Computed values

Q: What does PET-MAD-S 1.6 (machine-learned potential) give for IrPt3 [I4/mmm]?
A: The heat of formation is 0.1 eV atom⁻¹.